Calculated properties

With HSE06-D3(BJ)//r2SCAN+rVV10, we obtain for the reaction PH3(g) → PH2* + H* (dissociative adsorption; PH2 goes to the Si rest atom and H to the Si adatom) at an adatom and the nearest rest atom (bare Si and bare Si) on clean Si(111)-2×2 with adatoms (1.54 nm² cell) (remark: not checked against measurements) a ΔE$_{rxn}$ from the separated reactants to the product of -2.22 eV.
With r2SCAN meta-GGA, we obtain for C on O's site next to interstitial H in monoclinic HfO2 in P21/c (charge +3, on the O site with 3 Hf at 2.04 to 2.14 Å) a Bader effective charge of an individual O atom at a distance of 2.8 Å from the defect center of -1.35 e, an average partial charge from Bader analysis of 2 oxygen atoms 2.9 Å away from the defect center of -1.33 e, a Bader effective charge of an individual Hf atom at a distance of 3.1 Å from the defect center of 2.65 e, a Bader effective charge of an individual Hf atom at a distance of 3.2 Å from the defect center of 2.62 e, an average partial charge from Bader analysis of 2 oxygen atoms 3.3 Å away from the defect center of -1.29 e and a Bader effective charge of an individual Hf atom at a distance of 3.9 Å from the defect center of 2.66 e.
With B2GP-PLYP-D3(BJ)//ωB97X-D3(BJ), we obtain for gas-phase TeS homolysis to Te and S (remark: not checked against measurements) a D_0 of 3.22 eV.
With r2SCAN on r2SCAN+rVV10 geometries, we obtain for a free-standing (110) film of 14 cation layers cut from zinc blende (F-43m) ZnO (indexed with a = 4.5 Å, b = 4.5 Å, c = 4.5 Å, no adsorbates) (remark: not checked against measurements) a specific surface energy (mean of both faces) of 1.15 J/m², an energy referenced to the bulk hexagonal wurtzite (P63mc) crystal of 167.7 meV per cation, an energy of the crystal that it was cut from relative to the bulk wurtzite (P63mc) phase of 17.6 meV per cation and an absolute vacuum-level difference between the two surfaces of 0.00 eV.
With LC-ωPBE-D3(BJ)/SMD//B3LYP-D4, we obtain for the oxidation of the Ge–H bond in the germanium cluster model Ge(GeH$_{3}$)(OH)$_{2}$-H by HO$_{2}$⁻ in water (extra explicit H2O: 3, etchant: 1 mol/L, reaction type: multistep oxidation) (remark: this method missed its lab check; ωB97M-V's barriers for Ge and SiGe are far above those from measured etch rates) a ΔG‡(25 °C, largest rise from reactants or any earlier minimum) of 131.8 kJ/mol and a common logarithm of the transition-state theory (TST) rate per bond per second in 1 molar etchant at 25 °C of -10.3.
With PBEsol on HSE06 geometries, we obtain for interstitial H (charge -1; 2.2 Å into the amorphous SiO2 from the Si/SiO2 interface at the channel's upper face; nearest its centre are H at 0.0 Å, Si at 1.5 Å and O at 2.5 Å) in a stack of HfO$_{2}$/SiO$_{2}$/(001) Si heterostructure (remark: atoms' shifts narrowly missed their lab check; one small model of the interface; includes a wider rearrangement of the stack) an initial-state shift in the 2p binding energy of one silicon atom caused by the defect centered 3.2 Å away of -0.09 eV, an initial-state shift in the 2p binding energy of one silicon atom caused by the defect centered 3.4 Å away of -0.16 eV, an initial-state shift in the 1s binding energy of one oxygen atom caused by the defect centered 3.5 Å away of 0.01 eV, an initial-state shift in the 2p binding energy of one silicon atom caused by the defect centered 3.6 Å away of -0.01 eV, a defect-induced chemical shift of the silicon 2p binding energy (initial state, one atom, lower-valued of 2 environments at 3.9 Å from the defect centre) of -0.03 eV and a defect-induced Si 2p core-level binding energy shift (initial-state approximation, single atom at 3.9 Å from the defect centre, higher-valued of 2 groups there) of 0.07 eV.
Calculations on gas-phase ligand exchange between SiH(CH$_{3}$)$_{3}$ and Zn(C$_{2}$H$_{5}$)$_{2}$ to form SiH(CH$_{2}$CH$_{3}$)(CH$_{3}$)$_{2}$ and Zn(C$_{2}$H$_{5}$)(CH$_{3}$) with transition-state theory with Eckart tunneling on ωB97M-V//ωB97X-D3(BJ) (remark: not checked against measurements) yield a log10 rate constant (cm3 molecule-1 s-1, 100 °C, high-P limit) of -42.0, a log10 rate constant (cm3 molecule-1 s-1, 200 °C, high-P limit) of -36.4, a log10 rate constant (cm3 molecule-1 s-1, 300 °C, high-P limit) of -32.7 and a log10 rate constant (cm3 molecule-1 s-1, 400 °C, high-P limit) of -30.1.
With HSE06 on r2SCAN geometries, we obtain for an O atom (bonded to 3 Ga; 3.17 Å from the defect) at interstitial H (charge -1; as a hydroxyl; nearest metals Ga at 2.4 Å, Ga at 2.5 Å, Ga at 2.5 Å, Ga at 2.6 Å and Ga at 2.7 Å) in amorphous Ga2O3 (remark: such values missed their lab check; a learned potential made the glass; metals trap two of the electrons, and in HSE06 such forms are almost never as stable as charge +1; includes a lasting rearrangement of the glass) a nuclear quadrupole coupling constant C_Q of ¹⁷O of 5.26 MHz.
With r2SCAN-D4//ωB97X-D3(BJ), we obtain for the gas-phase dissociative electron attachment e⁻ + SiH3(OAc) → SiH3⁻ + OAc (remark: not checked against measurements) a thermochemical threshold at 0 K of 3.09 eV.
Calculations on the gas-phase dissociation SiBrI3⁺ (rearranged) → SiBrI2 + I⁺ with ωB97M-V//ωB97X-D3(BJ) (remark: not checked against measurements) yield a dissociation energy D_0 of 3.91 eV.
With a collision-limit estimate on CCSD(T)//PBE0-D3(BJ), we obtain for the gas-phase reaction Ba(OtBu)2 → Ba(OtBu) + OtBu (remark: not checked against measurements) a log10 k$_{∞}$ (s⁻¹), upper bound, 200 °C of -25.7, a log10 k$_{∞}$ (s⁻¹), upper bound, 300 °C of -18.1 and a log10 k$_{∞}$ (s⁻¹), upper bound, 400 °C of -12.7.
Calculations on an H atom (neighbours Zn at 1.76 Å (which has 3 O), Zn at 1.80 Å (4 O); nearest O at 2.22 and 2.30 Å) with the most spin in its sphere at interstitial H (charge 0; as H on metal; nearest metals Zn at 1.8 Å, Zn at 1.8 Å, Ga at 2.4 Å, Ga at 2.7 Å and Zn at 3.0 Å) in amorphous multicomponent oxide with In, Ga and Zn cations in a mole ratio of 1:3:6 with r2SCAN meta-GGA (remark: a learned potential made the glass; the structure isn't a minimum in HSE06; this form is never the stable one in HSE06) yield an A$_{iso}$(¹H) of 832 MHz, a smallest-magnitude eigenvalue of the ¹H hyperfine matrix of 831 MHz, a principal value of A(¹H) with the second-largest magnitude of 832 MHz and a largest-magnitude principal value of the ¹H hyperfine tensor of 834 MHz.